Calculated properties

Crystal	Symmetry	Case	Theory	Lowest optical phonon at the zone centre (negative if imaginary) [cm⁻¹]
Al2NP	R3m	+3% biaxial strain in the (0001) plane	PBEsol	149.0